1. LiBa4AgRe2N8 [Pm]: r²SCAN with the gap of HSE06, with independent particles film k at 193 nm 1.24, thin-film refractive index (n) at λ = 193 nm 2.21
2. ScGaNb2O8 [Cm]: r²SCAN with the gap of HSE06, with independent particles film k at 193 nm 1.03, thin-film refractive index (n) at λ = 193 nm 2.83